Compound; System; Theory; Remark; Cl 2p3/2 BE shift (reference: Cl attached to Si in SiCl4 vapor) [eV]
F-terminated amorphous HfO2 (6.7 F nm⁻²); "Cl atom (bonded to Si; one of 3 alike) of intact adsorbed SiCl4, at a coverage of 0.84/nm²"; PBEsol ΔSCF on r²SCAN+rVV10 geometries; "not checked against measurements; one small patch, and a learned potential made the glass; the surface is metastable, as it has a lower form; at best metastable, as a reacted form is lower"; -0.14